First-principles data

bare C54-TiSi2(001), C atom (bonded to 2 F, and to 2 Si and 2 Ti of the surface) of intact adsorbed CF2, coverage 0.64 per nm² / RPBE ΔSCF on r2SCAN+rVV10 geometries (remark: its lab check passed, but had no case like this; the thin slab distorts; the surface is metastable, as it has a lower form; at best metastable, as a reacted form is lower) / core-level C 1s binding energy (from the Fermi level, calibrated to one measured line): 287.06 eV
bare monoclinic ZrO2(-111), C atom (bonded to 2 H, N and C; one of 4 alike) of intact adsorbed SiH2(NEt2)2, coverage 0.75 per nm² / PBEsol ΔSCF on r2SCAN+rVV10 geometries (remark: its lab check passed, but had no case like this) / core-level C 1s binding energy (from the vacuum level of the adsorbate-free surface, calibrated to one measured line): 290.55 eV